Calculated properties

formula  space group  system  theory  result
V$_2$Ti$_2$CN$_3$(11-20)  R-3m  t$_{film}$ = 7.4 Å  r²SCAN  average DOS within approximately ±0.2 eV of the Fermi level 0.553 states/eV per atom
SnVTi$_2$(110)  P4/mmm  t$_{film}$ = 4.7 Å  PBEsol+SOC  average DOS within approximately ±0.2 eV of the Fermi level 1.159 states/eV per atom; largest local spin magnetic moment μ$_{spin}$ 1.325 Bohr magnetons; max. abs. orbital moment on a single atom 0.013 Bohr magnetons